Compound; Space group; System; Theory; Remark; Result
gold(I) bromide (AuBr); I4_1/amd, No. 141; at p = 4 GPa; r2SCAN; -; hole conductivity effective mass (directional harmonic mean) 0.364 mₑ
TaSnPtS6; P3m1, No. 156; at p = 2 GPa; vdW-DF-cx; -; DOS within ~0.2 eV of EF 0.233 states/eV per atom
VTaO4; Cmmm; +2.4% uniaxial strain along [001], other dimensions held; PBE; -; total magnetic moment per atom 0.33 μB per atom
SrFe2SnO6; P4/mmm; at 1.5 GPa; PBEsol; -; "DOS within ~0.2 eV of EF 0.310 states/eV per atom; spin polarisation in the vicinity of the Fermi level 1.16 %; max. atomic spin moment ms 2.619 μ_B"
HfZr2TiN4; Pmm2, No. 25; uniaxially strained by -1% along [100]; PET-OMat-S (machine-learned potential); -; "strain energy Es 1.375 meV/atom; uniaxial stress (tension positive) -3.974 GPa"
HfPtS2Se2; P2/m; -; PBEsol; doubtful: it includes the strain energy of another functional's geometry; E_f -0.86 eV per atom
Co5Pd3Si2Ge2; Pmm2, No. 25; at p = 4.5 GPa; PBE; -; "DOS within ~0.4 eV of EF 0.766 states/eV per atom; spin polarisation in the vicinity of the Fermi level -17.10 %; max. atomic spin moment ms 0.603 μ_B"
Pt3CoAl4; R3; -; EAM (force field); without LO-TO splitting; highest-frequency Γ mode without LO–TO splitting 324 1/cm
Si2CrMo2N5; R3m, No. 160; -; PBE; "not the ground state; doubtful: it includes the strain energy of another functional's geometry"; E_f -0.28 eV per atom
NaBiSn2O6; R3, No. 146; at p = 4 GPa; LDA; -; calculated band gap 2.33 eV
IrAl3; P-6m2, No. 187; -; PBEsol; -; bulk modulus B0 122 GPa
NbWAl6; P4/mmm, No. 123; at p = 8 GPa; r2SCAN; -; lowest zone-center optical phonon frequency (negative if imaginary) 136.0 1/cm
K4Ni7Ge2; R-3m, No. 166; -; PBE; -; E_f 0.25 eV per atom
GaB3N3P; Pmm2, No. 25; -; SevenNet-l3i5 (machine-learned potential); doubtful: it includes the strain energy of another functional's geometry; E_f -0.38 eV per atom
In2NBr; R3m; -; PET-OMAD-S+D3(BJ) (machine-learned potential); without LO-TO splitting; highest-frequency Γ mode without LO–TO splitting 539 1/cm
molybdenum disulfide (MoS2); -; nanosheet; PBE+D3(BJ); -; calculated band gap 1.78 eV